* the aqueous cleavage of the Si-O bond of Si(OH)2F-OSiH3 (a cluster model of SiO2) by water, 1 further explicit water, in pure water, associative path: ωB97M-V/C-PCM//B3LYP-D4 (remark: this method missed its lab check; in ωB97M-V/SMD it lies below a neighboring minimum, so is no barrier from that side) G_rel of the 3rd TS (Si-O bond-breaking step, T = 25 °C, zero at isolated reactants) 52.8 kJ/mol
* aqueous-phase scission of the silicon–oxygen bond in SiF3-OSi(OH)3 (a molecular model for SiO2) by HF, associative pathway, 4 additional explicit waters, etchant concentration 1 mol/L: ωB97M-V/C-PCM//B3LYP-D4 (remark: this method missed its lab check; in ωB97M-V/SMD it lies below a neighboring minimum, so is no barrier from that side) G(TS3, H transfer) − G(isolated reactants) at 25 °C 8.8 kJ/mol
* Si-O bond cleavage in Si(OH)F2-OH by HF in aqueous solution, associative pathway, 3 additional explicit waters, etchant concentration 1 mol/L: ωB97M-V/C-PCM//B3LYP-D4 (remark: this method missed its lab check; the vibrations don't confirm a saddle) G_rel of the 3rd TS (Si-O bond-breaking step, T = 25 °C, zero at isolated reactants) 19.5 kJ/mol